Computed values

Calculations on cubic perovskite SrLiH₃ with DFT-r2SCAN yield a mean atomic volume of 11 Å^3/atom. Calculations on Ag₃Ba₂O₄Br₂ [I4/mmm] with rev-vdW-DF2 yield a mean atomic volume of 22 Å^3/atom. Calculations on TbPd3Au4 [R-3m] with DFT-r2SCAN yield a ΔHf of -0.4 eV per atom. Calculations on CaKAs [P6₃/mmc] with DFT-HSE06 yield a calculated smallest direct band-gap energy Eg,dir of 1.44 eV. With PBEsol+DMFT at 600 K with U = 6.5 eV, paramagnetic, we obtain for Mn2O(SO4) [I41/amd] (u: 6.5, double counting: following, kelvin: 600) a calculated paramagnetic-phase band gap from dynamical mean-field theory of 4.0 eV, a largest long-lived local moment along one axis in paramagnetic DMFT of 4.8 μB and a largest DMFT instantaneous on-site magnetic moment (z component) of 4.86 μB. Calculations on Mg2Ir5B2P [P4/mbm] with DFT-PBE yield a D_calc of 13.71 g/cc, a decomposition energy ΔEd (compound minus competing phases) of -22 meV per atom, an atomisation energy per atom of 6.04 eV per atom and a DOS at the Fermi level of 0.29 per eV per atom. Calculations on K3Rh6Ge2Sb4 [I4/mmm] with DFT-PBEsol yield a net spin moment of 0.0 μ_B/atom. Calculations on cubic perovskite MgKF₃ with G0W0@r2SCAN yield a minimum direct band gap Eg (G0W0 on r2SCAN) of 12.75 eV and a direct QP gap minus fundamental QP gap (G_0W_0 from r2SCAN) of 0.33 eV. Calculations on Os₂Li₂B [P6₃/mmc] with DFT-r2SCAN yield a ΔHf of 0.1 eV per atom. With r2SCAN+U, we obtain for Fe₃Rb₄F₁₃ [P2/m] a ΔHf of -2.8 eV per atom. Calculations on PuLiO₃ [P6₃/mmc] with DFT-r2SCAN yield a largest atomic magnetic moment of 2.94 μB, a μ0M of 0.00 T and an energy of the lowest non-ferromagnetic order relative to the ferromagnetic state of -6.4 meV per magnetic atom. With DFT-r2SCAN, we obtain for double perovskite RuCuLa₂O₆ a net spin moment of 0.3 μ_B/atom. With DFT-PBEsol, we obtain for Ti2H3 [P-4m2] a D_calc of 4.04 g/cc and a DOS at the Fermi level of 0.42 per eV per atom. With DFT-HSE06, we obtain for Cu₂Y₂O₅ [Pna2₁] a calculated VBM–CBM gap of 3.6 eV. With DFT-r2SCAN, we obtain for Ti₂ZrBC₂ [Cmcm] a ΔHf of -0.9 eV per atom. Calculations on NbO₂ [I4₁/a] with DFT-r2SCAN yield a mean atomic volume of 12 Å^3/atom. As measured, BAsO4 (I-4) has a density of 3.64 g/cm³. With DFT-HSE06, we obtain for BAsO₄ [C222₁] a calculated smallest direct band-gap energy Eg,dir of 6.48 eV, a D_calc of 3.66 g/cc and a decomposition energy ΔEd (compound minus competing phases) of 22 meV per atom. Calculations on Ba3AlS4I [Ima2] with DFT-HSE06 yield a calculated VBM–CBM gap of 3.3 eV. With DFT-PBE, we obtain for Ir₄Ru₃Fe [Cmmm] (treated as non-magnetic) a mean atomic volume of 14 Å^3/atom. Calculations on IrCoFe₂ [P4/mmm] with r2SCAN+rVV10 yield a net spin moment of 2.3 μ_B/atom. With DFT-r2SCAN, we obtain for RhMnKS₃ [R3m] a ΔHf of -1.0 eV per atom. Calculations on Rh₂O₃ [P3m1] with DFT-r2SCAN yield a r2SCAN-calculated ε_inf of 10.83. With DFT-HSE06, we obtain for SrSiOS₂ [P2₁] a calculated smallest direct band-gap energy Eg,dir of 5.47 eV. Calculations on CdDy₃C [Pm3̄m] with r2SCAN+rVV10 yield a ΔHf of -0.4 eV per atom.